DFT results

r²SCAN run on monoclinic ZrO2 [P21/c], interstitial Ag finished: net cell magnetic moment change ΔM for one added Ag atom = 0.00 μB